DFT results

- MgFeAu (space group Amm2, No. 38), P = 5 GPa: GGA-PBEsol magnetic moment per atom 0.9 μB per atom
- HfZr₂GeO₈ (space group Cm, No. 8): r²SCAN volume per atom 13 Å3/atom
- Sr₃Bi₂O₈ (space group R3̄m, No. 166): GGA-PBEsol volume per atom 17 Å3/atom
- ZnNi₂O₄ (space group Cmcm, No. 63): PET-OMat-S (machine-learned potential) (remark: not the ground state) volume per atom 9 Å3/atom
- AgCuHgI₄ (space group P222, No. 16): GGA-PBEsol ΔE_f -0.5 eV atom⁻¹
- SbFeNi₂O₆ (space group R3, No. 146): WC (remark: doubtful: it includes the strain energy of another functional's geometry) ΔE_f -1.1 eV atom⁻¹
- Cd2STe (space group P3m1), -0.5% uniaxial strain along [11-20]: GGA-PBEsol avg. transverse strain ε_T 0.193 %
- TiNbN₂ (space group P4/mmm, No. 123): DFT-LDA D(E) averaged from about 0.2 eV below to about 0.2 eV above E_F 0.452 states/eV per atom, relative energy vs. the C2/m polymorph 9.85 meV atom⁻¹